Computed values

orthorhombic bismuth(III) selenide | r2SCAN+rVV10 | effective mass of electrons: 0.43 m_0; vs lab value: Bi2Se3 (trigonal, R-3m): electron mass 0.15 m_e (density-of-states)